When the (11-20) surface plane of Li4NCl (R-3m) (slab thickness = 3.6 Å) is calculated with revPBE, the electron affinity is 1.19 eV.

We ran HSE06 on the (110) surface plane of clausthalite (lead selenide) (slab thickness = 11.0 Å) and found that its electron affinity is 4.21 eV. In the lab, PbSe (Fm-3m) shows an electron affinity of 4.2 eV.

When Va_Sn^× in a sheet of SnS2 (tin disulfide) (36-atom supercell) is calculated with PBEsol, the electron affinity is 5.27 eV.

When a sheet of Ge4SSeTe2 (Pm) (1 layer) is calculated with rev-vdW-DF2 (remark: doubtful), the electron affinity is 3.93 eV.

When the (11-20) surface plane of SnGe2Se3 (P3m1) (slab thickness = 4.0 Å) is calculated with PBEsol, the electron affinity is 3.87 eV.

When a two-dimensional (2D) nanosheet of Cu2Te4BrCl is calculated with PBE+D3, the electron affinity is 4.23 eV.

When a two-dimensional (2D) nanosheet of paraguanajuatite (bismuth selenide) (number of layers: 1) is calculated with LDA, the electron affinity is 5.36 eV.

We ran PBE on the (11-20) surface plane of MgSiN2 (magnesium silicon nitride) (P3m1) (slab thickness = 7.8 Å) and found that its electron affinity is 3.12 eV.

When the (010) surface plane of Ga3AlN4 (Cm) (slab thickness = 6.3 Å) is calculated with LDA, the electron affinity is 4.17 eV.

We ran PBEsol on the (110) surface of rock-salt PbTe (Fm-3m) (11.5 Å film) and found that its electron affinity is 4.32 eV. In experiments on PbTe (Fm-3m), the electron affinity is 4.7 eV.

We ran PBEsol on the (100) surface plane of Ga4AlPAs4 (I-4m2) (slab thickness = 6.0 Å) and found that its electron affinity is 4.98 eV.

When the (110) surface plane of indium antimonide-I (slab thickness = 4.7 Å) is calculated with HSE06, the electron affinity is 3.49 eV. Measurements on it find an electron affinity of 4.59 eV (single crystal, (110) face, photoelectric threshold minus gap).

When the (11-20) surface plane of Cd2HgS2Se (P3m1) (slab thickness = 8.5 Å) is calculated with PBE, the electron affinity is 4.57 eV.

We ran HSEsol on the (010) surface of Zn5S3SeTe (Imm2) (7.9 Å film) and found that its electron affinity is 3.35 eV.

We ran r2SCAN on the (11-20) surface plane of Ba2PCl (R-3m) (slab thickness = 9.2 Å) and found that its electron affinity is 1.51 eV.

When a two-dimensional (2D) nanosheet of HfZrTiSe6 is calculated with HSE06, the electron affinity is 5.04 eV.